Task: estimate the HSE result for lead copper selenide (Pb5Cu2Se6) (space group P4mm).
Answer: calculated least direct gap 0.74 eV, density 7.66 g/cm³ and energy above competing phases 34 meV/atom

Task: estimate the HSE result for LiK3GeO4 (space group Pbca).
Answer: calculated least direct gap 4.85 eV

Task: estimate the HSE result for CsVN2 (space group Cmce).
Answer: calculated least direct gap 2.03 eV

When GaO(OH) (α, Pnma) is measured, the optical gap is 5.27 eV (direct allowed transition, sol-gel dip-coated film on quartz, UV-VIS absorption).
Task: estimate the HSE result for beta-gallium oxyhydroxide.
Answer: calculated least direct gap 5.30 eV

Q: What does HSE give for G-type Nd2Si2O7 (space group P21/c) (remark: 4f levels left out)?
A: The calculated least direct gap is 6.94 eV and the calculated band gap with spin-orbit coupling is 6.91 eV.

Task: estimate the HSE result for GeSb2Te (space group P63mc).
Answer: calculated least direct gap 0.76 eV

Q: What does HSE give for sodium palladium carbide (Na2PdC4) (space group C2/m)?
A: The calculated least direct gap is 2.92 eV, the density is 3.04 g/cm³ and the energy above competing phases is 392 meV/atom.

Task: estimate the HSE result for BeB2S4 (space group I-4).
Answer: calculated least direct gap 3.31 eV

Task: estimate the HSE result for copper beryllium aluminum selenide (CuBe2AlSe4) (space group I-4).
Answer: calculated least direct gap 3.01 eV and calculated band gap with spin-orbit coupling 2.92 eV

Task: estimate the HSE result for Ca4CoHf5Ti5TaO28 (space group P1).
Answer: calculated least direct gap 3.64 eV and calculated band gap with spin-orbit coupling 3.62 eV

Q: What does HSE give for CsSb3O8 (space group P-3m1)?
A: The calculated least direct gap is 3.69 eV and the calculated band gap with spin-orbit coupling is 3.52 eV.

Q: What does HSEsol give for TmTh2Pt2AgSn3 (space group P3m1) (remark: 4f levels left out)?
A: The calculated least direct gap is 1.08 eV and the calculated band gap with spin-orbit coupling is 0.41 eV.

Q: What does r2SCANh give for CsRb2Hf3Ge3TaO16 (space group Cm)?
A: The calculated least direct gap is 5.36 eV, the density is 4.55 g/cm³ and the energy above competing phases is 37 meV/atom.

Q: What does optB86b-vdW give for InSbSeS2 (space group R-3m)?
A: The calculated least direct gap is 0.53 eV.

Task: estimate the HSE result for LiCaSnCl5 (space group P1).
Answer: calculated least direct gap 4.33 eV and calculated band gap with spin-orbit coupling 4.25 eV

Task: estimate the HSE result for LiSiBS4 (space group I-4).
Answer: calculated least direct gap 4.06 eV